uncovered W(110) compared with a SiOCH surrogate, methylated amorphous SiO2 carrying 2.8 Si-bound CH3 and 1.4 OH per nm², initial uptake of bis(ethylcyclopentadienyl)ruthenium after the inhibitor 3-hexyne (100 Pa; a full layer wherever it stays), 10 Pa precursor partial pressure
functional: transition-state theory on rev-vdW-DF2//r²SCAN+rVV10 (no better than guessing on published processes)
remark: this method missed its lab check on sticking probabilities; first steps on ideal surfaces, not a film's selectivity; one patch of a glass that a learned potential made; the slab may have a lower form; this approach missed its lab check on selectivity; uptake on SiOCH may be too high; uptake on W(110) is rough
log10[uptake rate on W(110) / uptake rate on SiOCH] at 250 °C: 0.9
log10[uptake rate on W(110) / uptake rate on SiOCH] at 350 °C: 0.0